Calculated properties

Within DFT-r2SCAN, a neutral Yb-on-Bi antisite in YbPdBi in F-43m (24-atom cell) (remark: doubtful) is found to have a mean outward displacement of first-shell atoms from the defect site of -0.030 Å.
Pd3RhCa2Ge4 in P-4m2 was studied in DFT (LDA), where its N(E) within ~0.4 eV of EF equals 0.432 states/eV per atom.
Within DFT-PBEsol, a Ga substitutional on Be in BeBaPH in P3m1 (1 of 9 replaced) is found to have a calculated widest gap in the density of states around EF of 0.961 eV and a calculated E_LUMO − E_HOMO of 0.000 eV.
Within DFT-r2SCAN, a Ge substitutional on B in Ga2SrB2O7 in R32 (1 of 8 replaced) is found to have a substitution energy of 3.8 eV.